Simulation summary

r2SCAN0 gives FeLiO₆SnZr (#146) (remark: not the ground state) a calculated band gap of 4.99 eV.